First-principles data

According to r2SCANh, monoclinic CaBiTaO5 (space group P21) has a net spin moment of 0.00 μB/atom.

At the r²SCAN level, tetragonal BaPd2O4 (space group I41/a) shows a net spin moment of 0.28 μB/atom.

According to r²SCAN, urea (CH4ON2) (space group P-421m) has a net spin moment of 0.00 μB/atom.

According to r²SCAN, tetragonal Ti2N2F (space group I4/mmm) has a net spin moment of 0.00 μB/atom.

According to r²SCAN, monoclinic La3Ir2O (space group C2/c) has a net spin moment of 0.00 μB/atom.

According to HSE06, monoclinic MgZn2Te3 (space group Cc) has a net spin moment of 0.00 μB/atom.

According to r²SCAN, Li2Ca2Sn3 (space group Cmcm) has a net spin moment of 0.00 μB/atom.

According to r2SCAN+rVV10, tetragonal LiBe2GaSe4 (space group I-42m) has a net spin moment of 0.00 μB/atom.